ZnRu3 (I4/mmm, No. 139) by DFT (r2SCAN) -> formation energy per atom 0.15 eV atom⁻¹
ZrGe2O6 (P-31m), +4.5% shear strain between [11-20] and [0001] by DFT-PBEsol -> lowest ω_opt(Γ) (< 0 if imaginary) 171.7 1/cm, mean high-frequency relative permittivity 4.717, static refractive index n(0) averaged over directions 2.172
PdSrO3 (C2/m, No. 12), +2% biaxial strain parallel to (010) by DFT (LDA) -> strain energy Es 7.492 meV atom⁻¹, average in-plane normal stress (+ tensile, − compressive) 4.490 GPa
ordered In0.5Ga0.5YN2 (R3m, No. 160) by PET-MAD-S 1.6 (machine-learned potential) (remark: without LO-TO splitting) -> top zone-centre optical mode 654 1/cm
ordered Mg0.2Cd0.8O (I-4, No. 82), uniaxial [001] strain of -2.25% by TASK -> calculated min. direct gap 1.516 eV
L12 Pt3Ni by WC (remark: doubtful) -> total magnetic moment per atom 0.27 μ_B/atom
Cd2SnS2Te (P3m1), on the lattice of Pb2SnS2Te by HSEsol -> calculated min. direct gap 0.409 eV
PdMo2Si3 (Amm2, No. 38) by hybrid DFT (HSE06) (remark: without LO-TO splitting) -> top zone-centre optical mode 329 1/cm
Cr5Ti (C2/m, No. 12), -0.8% biaxial strain parallel to (010) by MACE-MPA-0 (machine-learned potential) -> strain energy Es 1.359 meV atom⁻¹, average in-plane normal stress (+ tensile, − compressive) -2.219 GPa
Rh3Ti2Y (P4/mmm, No. 123), lattice fixed to that of YHf2Rh3 by PET-OMat-S (machine-learned potential) -> lowest ω_opt(Γ) (< 0 if imaginary) 52.97 1/cm
ZnAg2GeTe4 (I-4, No. 82) by r2SCAN+rVV10 -> calculated min. direct gap 0.376 eV
Na2ZnSiSe4 (I-42m) by PBEsol+D4 (remark: without LO-TO splitting) -> top zone-centre optical mode 409 1/cm
AlZnYLa (Imm2, No. 44) by DFT (r2SCAN) -> volume per atom 25.3 A^3/atom
Ti2WTaC4 (Pmm2, No. 25) by PET-OMat-S (machine-learned potential) -> volume per atom 10.9 A^3/atom
ordered Cd0.8Zn0.2Se0.2Te0.8 (I-4m2, No. 119), -0.75% biaxial strain parallel to (001) by DFT-PBEsol -> lowest ω_opt(Γ) (< 0 if imaginary) 28.75 1/cm
AlPtCuTi (F-43m, No. 216) by PET-OMat-S (machine-learned potential) (remark: without LO-TO splitting) -> top zone-centre optical mode 274 1/cm
BiOsBa2O6 (R-3, No. 148), uniaxial [1-100] strain of -0.75% by hybrid DFT (HSE06) (remark: not the ground state; doubtful: the cells may differ in a second way, such as a distortion that only some of them made, so their differences needn't come from the stated change) -> average transverse strain 0.450 %
ordered Ga0.4Al0.6P0.6As0.4 (Imm2, No. 44), at 2 GPa by DFT-PBEsol -> volume per atom 20.8 A^3/atom
cubic trilithium bismuthide (Fm-3m, No. 225) by DFT-PBEsol -> calculated bandgap energy 0.40 eV [experiment: band gap 0.7 eV (thermal gap)]
Sn2Ni2BaO7 (I4/mmm, No. 139) by rigid-ion Morse (force field) (remark: not the ground state) -> volume per atom 12.2 A^3/atom
ordered Mg2NCl0.5I0.5 (R-3m, No. 166) by PET-OMat-S (machine-learned potential) -> c44 22.87 GPa, polycrystalline Poisson's ratio ν (Hill average) 0.258, longitudinal wave speed cL in a polycrystal 5.978 km s⁻¹, transverse acoustic velocity vT in polycrystalline form 3.413 km s⁻¹, θD^el 447.4 K
YClBr2 (C2/m, No. 12), +1.5% biaxial strain parallel to (001) by HSE06+D3 -> volume per atom 36.2 A^3/atom
Ti3Si5 (P-62m, No. 189), lattice fixed to that of Sc3Si5 by vdW-DF-C09 -> density of states within about 0.2 eV of the Fermi energy 0.772 states/eV per atom
Ga4In2PAs5 (Pmm2, No. 25), -3.6% axial strain along [001] at fixed cross-section by evGW0@PBEsol -> calculated min. direct gap 1.191 eV